Calculated properties

[DFT-PBEsol] SnGe5 [C2221], N_Ge (site 2 of 4), on 1 of 20 sublattice sites (remark: doubtful: it relaxed to a cell whose proportions differ from the given one's by over 8%): substitution energy = 1.88 eV
[SevenNet-l3i5 (machine-learned potential)] L12 Pt3Sn [Pm-3m], Cu substituting for Sn, 1 in 8: substitution energy = 1.11 eV
[DFT-r2SCAN] cubic ZrV2O7 [Pa-3], Bi_Zr, on 1 of 4 sublattice sites: substitution energy = 8.88 eV
[WC] Ca2LaCu4Si4 [C2/m], Mn_Cu (3-fold site), on 1 of 12 sublattice sites (remark: doubtful: it includes the strain energy of another functional's geometry): substitution energy = 1.04 eV